First-principles data

Within optB86b-vdW on r2SCAN geometries, dissolved Ni in Ru2Al3 (space group I4/mmm) (rich limits set by the pure elements or spontaneous vacancies, ignoring other compounds) (remark: the same calculation in r2SCAN missed its lab check; this route is in doubt) is found to have an equilibrium activation energy of diffusion by Ru vacancies, from its most stable site (Ru-rich) of 5.31 eV, an equilibrium activation energy of diffusion by Al vacancies, from its most stable site (Ru-rich) of 2.75 eV, an equilibrium activation energy of diffusion by Ru vacancies, from its most stable site (Al-rich) of 3.64 eV and an equilibrium activation energy of diffusion by Al vacancies, from its most stable site (Al-rich) of 6.65 eV.